First-principles data

crystal & symmetry & system & theory & remark & result \\
\hline
Sr2Cu(BO3)2 & P21/c & (001) surface, ending in half a plane of Cu over O, from the bulk band edges & HSE06 hybrid DFT & - & valence band maximum below the vacuum level 6.19 eV \\
WFe2P12 & Pbcn & dilute Mn solute & r2SCAN meta-GGA & it replaces Fe & dissolution enthalpy under solute-saturated conditions 0.48 eV; volume change 3.5 Å³ per solute atom; magnetic moment m of the solute 1.1 μB \\
hexagonal Nd(ClO$_{4}$)$_{3}$ & P6$_{3}$/m & (11$\bar{2}$0) slab, terminated by O over 2 O, half a plane of Cl$_{2}$O$_{2}$, 2 O, Cl, 2 O and Cl, from the bulk band edges & HSE06 hybrid DFT & 4f levels left out & EA 3.22 eV \\
rhombohedral Zn$_{3}$In$_{2}$Se$_{6}$ & R3 & selenium-on-indium antisite, at (0, 0, 0.16) on Wyckoff site 3a, growth optimized to form this defect & r2SCAN+rVV10 with HSE06 band edges & - & formation energy at the VBM for charge state +1 1.00 eV; formation energy at the VBM for charge state 0 1.73 eV; formation energy at the VBM for charge state -1 2.78 eV; formation energy at the VBM for charge state -2 4.94 eV; formation energy at the VBM for charge state -3 6.98 eV \\